scandium iron silicide ScFe4Si2 (Pnnm, no. 58) | r2SCAN | first-neighbor distance r(Fe–Si) 2.31 Å | first-neighbor distance r(Sc–Si) 2.80 Å